Ca3Au4Ge2 (C2/m) by r2SCAN → theoretical band gap with SOC 0.00 eV
C14H8N6S2 (P-1) by HSE06 → theoretical Eg (direct) 3.54 eV, theoretical band gap with SOC 3.48 eV
La6CoRh2Pt (R3) by r2SCAN → ε2 at 0.5 eV excluding the intraband (Drude) term 52, ε2 at 0.75 eV excluding the intraband (Drude) term 39, ε2 at 1 eV excluding the intraband (Drude) term 35, ε2 at 1.25 eV excluding the intraband (Drude) term 28, ε2 at 1.5 eV excluding the intraband (Drude) term 25, ε2 at 2 eV excluding the intraband (Drude) term 18
TlMnF3 (Pm-3m) by r2SCAN+U → magnetic moment 0.00 μ_B/atom
Li8CoO6 (P63cm) by HSE06 → theoretical electronic band gap 2.64 eV
MgAg5Ga6 (C2/m) by r2SCAN → resistivity × MFP, worst axis 14.1 ×10⁻¹⁶ Ω m²
Pt3V2S8 (Pbam) by r2SCAN → elastic stiffness constant C44 8.7 GPa, elastic stiffness constant C55 21.6 GPa, elastic stiffness constant C66 42.1 GPa
Sc3O (R-3c) by r2SCAN → K0 93 GPa
TaRhPd6 (I4/mmm) by r2SCAN → hyperbolic bandwidth 0.00 eV, mean imaginary dielectric constant ε₂ due to interband transitions at wavelengths of 800 to 2500 nm 54
TlGeClF6 (P1) by r2SCAN + SOC → spin splitting of the valence band 7 meV, spin splitting of the conduction band 0.00 meV, spin-splitting coefficient αCB 0.09 eV Å
Ni6Cu2Ga (P42/mnm) by r2SCAN → number of 4p electrons per gallium atom in filled states 2.7, EF-referenced center of mass of the occupied Ga 4p partial DOS -4.36 eV
SrLa2YFe (P4/mmm) by r2SCAN → ħω_p 1.99 eV, square root of the mean-square Fermi velocity 2.72 ×10⁵ m/s, ρλ 35.9 ×10⁻¹⁶ Ω m², smallest principal plasma frequency 1.57 eV, largest principal plasma frequency 2.64 eV, resistivity–mean free path product along the best axis 21.0 ×10⁻¹⁶ Ω m²